Calculated properties

AgTi4 (I4/mmm), +1.5% shear strain between [100] and [001]
functional: r2SCAN
average DOS within approximately ±0.2 eV of the Fermi level: 1.214 states/eV per atom
strain energy E$_{s}$: 0.813 meV/atom
shear stress σ$_{s}$: 1.041 GPa

Mo-Co compound MoCo$_{4}$ (I4/m, #87)
functional: PBEsol
average DOS within approximately ±0.2 eV of the Fermi level: 1.302 states/eV per atom
DOS spin polarization near E$_{F}$: -21.25 %
modulus of rigidity (Hill average): 120.1 GPa
Hill-averaged Young's modulus: 310.6 GPa
elastic stiffness coefficient c$_{11}$: 375.4 GPa
elastic stiffness coefficient c$_{12}$: 158.5 GPa